First-principles data

We ran GFN1-xTB (tight binding) on AlB3N4 (Amm2) and found that its mean electron effective mass is 1.27 electron masses.
We ran HSE06 on SnAlLiSe$_{4}$ (I$\bar{4}$, no. 82) and found that its formation energy is -0.87 eV per atom.
We ran HSE06 on RbYbSe2 (R-3m) (+1% biaxial strain in the (0001) plane) (remark: doubtful: two programs disagree under PBEsol) and found that its mean in-plane stress, positive in tension is 0.842 GPa.
We ran vdW-DF3-opt2 on RuCuZn2 (P4/mmm) (remark: doubtful: it includes the strain energy of another functional's geometry) and found that its formation energy is -0.10 eV per atom.